{"formula": "TiN", "case": "at 6 GPa", "xc": "DFT-PBE", "remark": "without LO-TO splitting", "top zone-centre optical mode [cm^-1]": 529}